First-principles data

Cu2Al2S3Se [C2]; PET-MAD-S 1.6+D3(BJ) (machine-learned potential); bulk modulus 82 GPa
scandium orthotantalate (ScTaO4) [Cmmm]; MACE-MPA-0+D3(BJ) (machine-learned potential); bulk modulus 198 GPa
FeCoB2 [Amm2]; PET-OMat-S (machine-learned potential); bulk modulus 281 GPa
GaAl2As3 [P3m1]; DFT-PBEsol; bulk modulus 71 GPa
Hg2Mg4Se3Te3 [P3m1]; PET-MAD-S 1.6 (machine-learned potential); bulk modulus 42 GPa
Ga2NP [P3m1]; DFT-PBE; bulk modulus 101 GPa
Lu2GaAlO6 [R3]; MACE-MPA-0 (machine-learned potential); bulk modulus 150 GPa
PtPdSi [Amm2]; PET-MAD-S 1.6 (machine-learned potential); bulk modulus 186 GPa
elemental manganese (Mn) [Im-3m]; DFT-PBEsol; bulk modulus 243 GPa [experiment: Mn (α, I-43m): bulk modulus = 120 GPa]
Ba2GaSbO6 [P4/mmm]; DFT-PBE; bulk modulus 125 GPa
Cu5NiSn2 [Amm2]; PET-OMat-S (machine-learned potential); bulk modulus 114 GPa
Rb4TiSe4 [P-43m]; DFT-PBEsol; bulk modulus 15 GPa